First-principles data

An O atom (bonded to C, and to Al of the surface) of intact adsorbed tBuCOOH on amorphous Al2O3 surface with OH at an areal density of 7.2 nm⁻² (coverage 0.90 per nm²) was studied in PBEsol ΔSCF on r²SCAN+rVV10 geometries (remark: not checked against measurements; one small patch, and a learned potential made the glass; the surface is metastable, as it has a lower form), where its core-level O 1s binding-energy shift (relative to O bonded to C in gaseous tBuCOOH) equals 0.38 eV. Within RPBE//PBE0-D3(BJ), the gas-phase reaction Al(EtCp)Cl2 → AlHCl2 + cyclo[C(CHCH3)CHCHCHCH] (remark: the same calculation in ωB97M-V missed its lab check on main-group barriers; a bond opens before this saddle, over an unknown barrier) is found to have a transition-state enthalpy relative to reactants at 298 K, one step of 157.4 kJ/mol. subsurface interstitial O under the Si-terminated tetragonal WSi2(112) surface (1.2 O atoms/nm², most stable site up to 2.15 Å deep) was studied in BEEF-vdW on rescaled rev-vdW-DF2 geometries (remark: the same calculation in rev-vdW-DF2 missed its lab check on pure metals; a host atom moved far off its site), where its absorption energy E_abs (O from gaseous H2O minus H2, negative values exothermic) equals 1.91 eV and its energy with respect to surface-adsorbed O equals 2.86 eV. CH3I* on Si-terminated NiSi2(111) was studied in detailed balance with unit sticking on optB88-vdW//rev-vdW-DF2 (remark: the same calculation in rev-vdW-DF2 missed its lab check on binding energies), where its log10(k_des/s⁻¹) at 200 °C equals 10.8, its log10(k_des/s⁻¹) at 300 °C equals 11.4 and its log10(k_des/s⁻¹) at 400 °C equals 11.8. Within r²SCAN on r²SCAN+rVV10 geometries, the reaction Si-O + HF → Si-F + H-O of one molecule with one Si-O bond in amorphous Si2N2O (at one 1.64 Å bond picked as typical, with the attacked Si bonded to 1 O and 3 N, and the leaving O to 2 Si at an angle of 122° to the bond) (remark: barely checked against measurements; a learned potential made the glass; other bonds change too; probably about 0.2 eV too low, to judge by coupled cluster on molecules; the highest of 2 saddles; the attacked bond doesn't fully break; a higher saddle may lie on the way) is found to have a TS energy (relative to the isolated molecule and bare glass) of 1.73 eV and a barrier height from the molecule's lowest-energy configuration adjacent to the bond of 1.60 eV. Within DFT (r2SCAN), the B_i defect in quartz-type GeO2 (in the lowest form on its migration path) (remark: not checked against measurements) is found to have a relaxation volume of the defect with charge +1, electron chemical potential at the VBM of 13.2 Å³ and a relaxation volume (charge state +1, electron reservoir at the CBM) of 19.9 Å³. the gas-phase dissociation guan → CH3CHNC(N(CH3)2)NCH(CH3)2 + CH3 (parent molecule: the neutral radical of the N,N'-diisopropyl-2-dimethylamidoguanidinato ligand) was studied in B2GP-PLYP-D3(BJ)//ωB97X-D3(BJ) (remark: not checked against measurements), where its dissociation energy at 0 K equals 0.71 eV. Interstitial Zn in 3C-SiC [F-43m] (with the pure elements as reservoirs) was studied in r²SCAN with HSE06 band edges (remark: a lower state may be missing; not checked against measurements), where its E_form (EF at midgap) equals 5.38 eV and its thermodynamically stable charge state at EF = E_VBM + Eg/2 equals 2 e.